DFT results

1. hexagonal BaThCd4 (P6/mmm, #191): r2SCAN density 7.52 g/cm³, energy above competing phases -7 meV/atom, cohesive energy 2.35 eV/atom, states at Fermi level 0.68 per eV per atom
2. rhombohedral KPd4F12 (R-3, #148): r2SCAN volume 15 Å³ per atom
3. ErFeSi (P4/nmm): r2SCAN shear modulus 62 GPa, Young's modulus 154 GPa
4. (221) cubic Nb3P surface (Pm-3n, #223): r2SCAN work function 3.6 eV
5. MgV2O5 (Cmcm): r2SCAN+U (remark: without scattering by spins) lattice thermal conductivity along a at 300 K by the Boltzmann equation in r2SCAN+U 6.92 W/(m K), lattice thermal conductivity along b at 300 K by the Boltzmann equation in r2SCAN+U 4.82 W/(m K), lattice thermal conductivity along c at 300 K by the Boltzmann equation in r2SCAN+U 7.23 W/(m K), lattice thermal conductivity in its best direction at 300 K by the Boltzmann equation in r2SCAN+U 7.23 W/(m K), mean lattice thermal conductivity with one isotope of each element at 300 K by the Boltzmann equation in r2SCAN+U 6.34 W/(m K)
6. Sr10Bi4O3 (I4/mmm): r2SCAN+rVV10 bulk modulus 40 GPa
7. orthorhombic Nd2Zn2In3 (Cmcm, #63): r2SCAN with the coupling to phonons Sommerfeld coefficient γ in r2SCAN 6.97 mJ/(mol K²)
8. tetragonal CoGa4Al (I4/mcm, #140): r2SCAN formation energy -0.1 eV per atom
9. rhombohedral CsK(ClO4)2 (R-3m, #166): r2SCANh, of the electrons alone, at long wavelengths birefringence 0.005, refractive index 1.466
10. Cu2GaBS4 (I-4): TASK calculated excess of the least direct gap over the band gap in TASK 0.11 eV
11. HfMn (Fd-3m): r2SCAN shear modulus 75 GPa, Young's modulus 180 GPa
12. (110) cubic Ba5Ir6O18 surface (Im-3, #204): r2SCAN surface energy 0.7 J/m²
13. tetragonal Sr5Bi2O2 (P4/mmm, #123): derived from AMSET without the carriers' screening of phonons (r2SCAN's bands fitted to HSE06's, with spin-orbit coupling), and from the phonons' Boltzmann equation (r2SCAN+rVV10) peak figure of merit with holes at 600 K for the lattice scaled from 300 K 0.17
14. monoclinic Bi2AsS2 (C2/m, #12): r2SCAN+rVV10 formation energy -0.3 eV per atom
15. rhombohedral Al3O3(PO4) (R3m, #160): HSE06 calculated least direct gap 7.50 eV, density 3.34 g/cm³, energy above competing phases 35 meV/atom
16. (001) orthorhombic La3AgO surface (Cmcm, #63): r2SCAN+rVV10 work function 2.6 eV